First-principles data

compound, space group, case, method, remark, result
wurtzite aluminum nitride, P6_3mc, "V(N)–B(Al) pair, charge +2, spin 1/2, about Cs symmetry, nucleus: Al with 3 N at 1.84 to 1.85 Å, with the most spin, mean of 2 alike", HSE06, -, quadrupole coupling constant CQ(²⁷Al) 21.2 MHz; EFG asymmetry (Vxx − Vyy)/Vzz 0.17; Voronoi spin population of the atom 0.254 electrons; Ns↑ − Ns↓ in the atom's PAW sphere 0.011 electrons; p-orbital spin population in the atom's PAW sphere 0.037 electrons; integrated d spin density inside the atomic PAW sphere 0.008 electrons
theta-aluminum oxide, C2/m, "Hf(Al)–Ga(Al) pair, charge 0, spin 1/2, on the Al site with 4 O at a mean 1.77 Å and the Al site with 6 O at a mean 1.93 Å, about C1 symmetry, nucleus: Al with 6 O at 1.79 to 2.01 Å, 3.06 Å from the atom with the most spin", PBEsol on HSE06 geometries, this charge is never the stable one, quadrupole coupling constant CQ(²⁷Al) -6.52 MHz; Voronoi spin population of the atom 0.013 electrons